DFT results

Calculations on SiH3(NMe2) adsorbed on fluorinated monoclinic HfO2(001), with 7.6 bridging F per nm² (coverage 0.95 per nm², reacted: split into SiC2H8N (on Hf and O) and H (on Hf), 1 Si-H bond opened) with ωB97M-V//r2SCAN+rVV10 (remark: not checked against measurements; one of several forms of this termination; the surface is metastable, as it has a lower form; other products may be lower) yield an E_ads for reactive adsorption from the gas phase (negative if exothermic) of -1.56 eV.

Calculations on ClF3 adsorbate on Si(111) with a complete Si–H termination layer (coverage 0.87 per nm², reacted: split into FCl (unbound) and 2 × F (on Si), 2 Cl-F bonds opened) with ωB97M-V//r2SCAN+rVV10 (remark: not checked against measurements; other products may be lower) yield an E_ads for reactive adsorption from the gas phase (negative if exothermic) of -6.54 eV.

Calculations on Cl2 adsorbed on α-cristobalite SiO2(101) with 4.9 Si-CH3 per nm² (coverage 0.61 per nm², reacted: split into CH3Cl (with CH3 from the surface, unbound) and Cl (on Si), 1 Cl-Cl bond opened) with rev-vdW-DF2//r2SCAN+rVV10 (remark: not checked against measurements; other products may be lower) yield an E_ads for reactive adsorption from the gas phase (negative if exothermic) of -2.20 eV.

With ωB97M-V//r2SCAN+rVV10, we obtain for amorphous Si3N4 with 4.3 NH2 and 4.3 NH per nm², with adsorbed NF3 (coverage 0.86 per nm², reacted: split into N2 (with N from the surface, unbound), 2 × F (on Si) and HF (with H from the surface, unbound), 3 F-N bonds opened) (remark: not checked against measurements; one small patch, and a learned potential made the glass; the surface is metastable, as it has a lower form; other products may be lower) an E_ads for reactive adsorption from the gas phase (negative if exothermic) of -8.82 eV.